We ran HSE on HgCd3GeTe6 (Cc) and found that its volume is 33.8 Å³/atom.

We ran r²SCAN on the (103) surface of TlBa2NbO6 (I4/m) and found that its surface energy is 1.01 J/m2.

When the (0001) surface of Rb2Sn2O3 (R-3m) is calculated with r²SCAN, the surface energy is 0.25 J/m2.

When L12 CrNi3 is calculated with r2SCAN, at 300 K with vibrations, the volume at 300 K with vibrations by r2SCAN is 11.11 Å³ per atom.

When La3Al2I4 (P3m1) is calculated with r²SCAN, the width of the hyperbolic range of photon energy is 0.06 eV, the chroma C* is 7, the lightness L* is 56, the redness a* is 7, the yellowness b* is 3 and the least plasma energy over polarisations is 0.04 eV.

We ran r²SCAN on Ca3In4O8 (I4/mmm) and found that its density is 5.60 g/cm³, its energy above competing phases is 300 meV/atom, its cohesive energy is 4.61 eV/atom and its states at Fermi level is 0.13 per eV per atom.

When Pb4Sn2Sb2O13 (C2221) is calculated with r²SCAN, the volume is 14.2 Å³/atom.

When BiSb3 (R-3m) is calculated with r²SCAN, the energy of formation is 0.00 eV/atom.

When Sc2MgB6 (P6/mmm) is calculated with r²SCAN, the bulk modulus is 182 GPa.

We ran r²SCAN on Sr2PbTi4SnO12 (Imm2) and found that its energy of formation is -2.98 eV/atom.

We ran r2SCAN+rVV10 on gamma-indium(III) selenide and found that its calculated band gap is 1.50 eV. In the lab, In2Se3 (P61) shows a band gap of 1.81 eV (γ).

We ran r²SCAN on a La3Cu3BiSb3(111) slab (C2) (remark: may be polar) and found that its surface energy is 0.99 J/m2.